Simulation summary

Crystal  Space group  Case  Functional  Remark  Result
Cs2RbAsBr6  No. 225  +1.5% biaxial strain in the (001) plane, other dimensions held  PBEsol  -  conduction-band effective mass 0.47 mₑ
Cd2Mn2SeTe3  No. 156  -  PBE  -  ΔEf -0.2 eV/atom
SnSi3  P3m1  +1.2% uniaxial strain along [1-100]  HSE06  doubtful  calculated minimum direct band gap 0.561 eV
TaW2  No. 69  -2.4% uniaxial strain along [001]  PBEsol  -  maximum first-shell W–neighbour separation r_max 2.796 angstrom; avg. transverse strain εT 0.844 %